DFT results

cubic CsB₃H₃ (Fm3̄m) | HSE06 | calculated max. energy gap near EF: 5.211 eV | calculated HOMO-LUMO gap: 5.211 eV